iron trigallide (space group P42/mnm), +2.25% shear strain between [100] and [001] | r2SCAN | total energy per atom referenced to zero strain: 2.194 meV/atom | shear component of the stress tensor: 2.015 GPa
MoAu7 (space group P-6m2) | HSE06 | elastic stiffness c33: 266.6 GPa | elastic stiffness c44: 39.85 GPa | νH: 0.390 | aggregate compressional wave velocity VP: 3.479 km s⁻¹ | aggregate shear-wave velocity VS: 1.478 km s⁻¹ | Debye temperature ΘD from the average sound velocity: 192.6 K
TiMoNbO6 (space group P-31c) | MACE-MPA-0 (machine-learned potential) (remark: not the ground state) | minimum optical phonon frequency ω_min at the Γ point (imaginary modes negative): -72.69 1/cm
niobium monoselenide (space group P4/nmm) | LDA (remark: doubtful: it relaxed to a cell whose proportions differ from the given one's by over 8%) | near-Fermi-level density of states (DOS, window half-width ≈ 0.2 eV): 0.792 states/eV per atom | mean Fermi velocity ⟨vF⟩: 4.094 10⁵ m/s
BeZn4Se5 (space group I-4), on the lattice of BeCd4Se5 | PBEsol | directionally averaged hole effective mass (harmonic mean): 0.220 m₀
ZrTi2Se6 (space group C2/m), +2% biaxial strain in the (001) plane | rev-vdW-DF2 | computed electronic band gap: 0.00 eV
C10H6P4O4 (space group Fmmm) | HSE06+D3(BJ) | computed electronic band gap: 0.65 eV
W3VCrN5 (space group R3m) | PBEsol+DMFT (remark: not the ground state) | largest long-lived d-shell local moment in the paramagnetic state: 2.748 μ_B | max. instantaneous d moment: 2.988 μ_B
CrPt12Sn3 (space group P4/mmm) | optPBE-vdW (remark: doubtful: it includes the strain energy of another functional's geometry) | ΔHf: -0.27 eV atom⁻¹
H8Co3P2O12 (space group P21/c) | PBEsol | ΔHf: -1.34 eV atom⁻¹
C16H12N8O2 (space group P-1) | r2SCAN+D3(BJ) | directionally averaged hole effective mass (harmonic mean): 2.992 m₀
LuNi5 (space group P6/mmm) | PBEsol | near-Fermi-level density of states (DOS, window half-width ≈ 0.2 eV): 1.081 states/eV per atom | spin polarization near EF: -17.81 % | maximum site-projected spin moment: 0.332 μ_B
NaLiTlPO4 (space group I-4) | WC | electron effective mass: 0.67 m₀
C7H10O5 (space group P21), at 2 GPa | mTASK | computed electronic band gap: 6.08 eV
Ca8CuNi3 (space group Pm) | PBEsol | average volume per atom: 28.0 Å^3/atom
Yb3Ag2HgGe3 (space group Ima2) | HSE06 | computed electronic band gap: 0.00 eV
FeCo2Zn3 (space group Cmmm) | BEEF-vdW | magnetic moment per atom: 0.79 μB per atom
FeCo2Rh (space group I-4m2) | v2-sregTM | near-Fermi-level density of states (DOS, window half-width ≈ 0.2 eV): 0.966 states/eV per atom | mean Fermi velocity ⟨vF⟩: 2.934 10⁵ m/s | spin polarization near EF: -42.19 % | maximum site-projected spin moment: 2.722 μ_B
Sc2S2Se (space group R-3m) | rev-vdW-DF2 | minimum optical phonon frequency ω_min at the Γ point (imaginary modes negative): 84.71 1/cm
perfluoromethane phase II | mBJ | computed electronic band gap: 15.56 eV
PbHg2Zn3Se6 (space group Pmm2) | GLLB-SC | electron effective mass: 0.13 m₀
SrLaVO4 (space group I4mm) | PBEsol | νH: 0.288 | aggregate compressional wave velocity VP: 6.462 km s⁻¹ | aggregate shear-wave velocity VS: 3.527 km s⁻¹ | Debye temperature ΘD from the average sound velocity: 497.3 K
C4H8N2O2Se (space group P-1) | LDA (remark: doubtful: the cell may not be fully relaxed) | electron effective mass: 3.43 m₀
Cd3PbSeTe3 (space group P3m1) | PBEsol (remark: without LO-TO splitting) | maximum zone-center phonon frequency (no LO-TO splitting): 170 1/cm
LiZrCoSi (space group F-43m) | r2SCAN | computed electronic band gap: 1.38 eV
Si4CSn3 (space group Pmm2), +2% biaxial strain in the (001) plane | AM05 | near-Fermi-level density of states (DOS, window half-width ≈ 0.2 eV): 0.163 states/eV per atom
NbPt3 (space group Pm-3m), on the lattice of NbIr3 | PBEsol | B0: 360 GPa
Ca2FeRu3Si2P2 (space group Ima2) | PBEsol | ΔHf: -0.84 eV atom⁻¹
Cu2HgGeSeS2Te (space group Cm) | PBEsol | Debye temperature ΘD from the average sound velocity: 232.3 K
Ta8V3CrIr4 (space group Pm-3m) | PET-OMat-S (machine-learned potential) | minimum optical phonon frequency ω_min at the Γ point (imaginary modes negative): 102.6 1/cm
Ti4MoRu3 (space group P4/mmm) | PBEsol | near-Fermi-level density of states (DOS, window half-width ≈ 0.2 eV): 0.618 states/eV per atom
Ba5BiAsO2 (space group Cm) | HSE06 (remark: doubtful) | directionally averaged hole effective mass (harmonic mean): 1.226 m₀